First-principles data

Compound; Space group; Case; Theory; Remark; Work function Φ [eV]
Ba2ZnAl(11-20) surface; #160; 8.9 Å thick film; BEEF-vdW; -; 2.83
Y3Ir2AgIn3; P-62m; (10-10) surface, 19.7 Å film; DFT-PBEsol; -; 3.41
YPt2Cu2(100) surface; #139; 7.5 Å thick film; DFT-PBEsol; -; 4.06
ordered Ta0.6Nb0.4C(010) surface; #71; 8.9 Å thick film; DFT-PBEsol; -; 3.59
CrIr3(0001) surface; #194; 6.4 Å thick film; DFT-PBEsol; -; 5.53
TiAg2; P6/mmm; (10-11) surface, 4.5 Å film; DFT-HSE06; -; 4.09
SrCa5Zn6(100) surface; #65; 7.8 Å thick film; DFT-r2SCAN; -; 3.09
ZrTa8Nb2(001) surface; #12; 14.3 Å thick film; DFT-HSE06; -; 3.77
MnGaSn(001) surface; #139; 18.3 Å thick film; PBEsol+SOC; -; 4.70
Y2Sb; Pnma; (010) surface, 8.6 Å film; DFT-PBEsol; -; 3.27
La2Pd6P; -; (0001) slab, around 11 Å in thickness, indices relative to the ordered structure's axes; DFT-HSE06; doubtful: this k-mesh is coarse for a metal; 4.17
Ti2Nb2CN3(110) surface; #123; 8.6 Å thick film; r2SCAN+D3(BJ); -; 3.02
CrMn2Si(110) surface; #225; 3.9 Å thick film; DFT-r2SCAN; doubtful; 4.70
Nb3Mo2Ru(010) surface; #65; 20.2 Å thick film; GAM; -; 4.20
BaY2Ag3(110) surface; #123; 10.5 Å thick film; DFT-r2SCAN; -; 2.84
Rb3O4F(100) surface; #139; 10.1 Å thick film; DFT-r2SCAN; -; 3.78